- Si0.5Ge0.5(100)-(2×1), with one Cl on each dimer atom, surface Si atom (bonded to Si and 2 Ge, and to F of the adsorbate; 3.3 Å below the adsorbate-free surface's top heavy atom) beside reacted NF3 (split into FN (on Ge and Si), F (on Si) and F (on Ge)), coverage 0.82 per nm²: HSE06 ΔSCF on r²SCAN+rVV10 geometries (remark: one random arrangement of the alloy; other products may be lower) Si 2p3/2 core-level binding energy (CLBE, from the surface's pre-adsorption vacuum level, aligned to one measured peak) 106.42 eV, Si 2p3/2 binding energy shift relative to the substrate peak 0.98 eV
- amorphous Si3N4 with 4.3 NH2 and 4.3 NH per nm², Si atom (in a molecule with no bond to the surface; bonded to N and 3 C; one of 2 alike) of intact adsorbed SiMe3(NHSiMe3), coverage 0.86 per nm²: PBEsol ΔSCF on r²SCAN+rVV10 geometries (remark: its lab check passed, but had no case like this; one small patch, and a learned potential made the glass; the surface is metastable, as it has a lower form) Si 2p3/2 core-level binding energy (CLBE, from the surface's pre-adsorption vacuum level, aligned to one measured peak) 104.36 eV, Si 2p3/2 binding energy shift relative to the substrate peak -0.75 eV
- Si(100)-(2×1), with one OH and one H on each dimer, and every OH on the same side of the row, surface Si atom (bonded to 3 Si, and to Si of the adsorbate; 1.5 Å below the adsorbate-free surface's top heavy atom) beside reacted SiCl2 (turned into Cl2HOSi (with OH from the slab, on Si)), coverage 0.85 per nm²: HSE06 ΔSCF on r²SCAN+rVV10 geometries (remark: its lab check passed, but had no case like this; the surface is metastable, as it has a lower form; other products may be lower) Si 2p3/2 core-level binding energy (CLBE, from the surface's pre-adsorption vacuum level, aligned to one measured peak) 103.87 eV, Si 2p3/2 binding energy shift relative to the substrate peak 0.18 eV
- clean (001) face of HfO2 in the monoclinic phase, Si atom (in C6H16NSi; bonded to 2 H and N, and to O of the surface) of reacted SiH3(NiPr2) (split into C6H16NSi (on Hf and O) and H (on Hf)), coverage 0.95 per nm²: r²SCAN ΔSCF on r²SCAN+rVV10 geometries (remark: its lab check passed, but had no case like this; the surface is metastable, as it has a lower form; other products may be lower) Si 2p3/2 core-level binding energy (CLBE, from the surface's pre-adsorption vacuum level, aligned to one measured peak) 107.17 eV